At the HSE06 hybrid DFT level, an Au atom occupying a Pb lattice site (AuPb) in PbZrO3 (lead zirconate) (Pbam) (4h lattice site, first shell of 8 O atoms, mean neighbour separation 2.73 Å) shows a distance from the Au atom to its nearest neighbour, O (charge +3) of 2.00 Å, a displacement of the Au atom from the lattice site (charge +3) of 1.24 Å, a distance from the Au atom to its nearest neighbour, O (charge +1) of 1.97 Å, a displacement of the Au atom from the lattice site (charge +1) of 1.37 Å, a distance from the Au atom to its nearest neighbour, O (charge -1) of 2.14 Å and a displacement of the Au atom from the lattice site (charge -1) of 0.57 Å.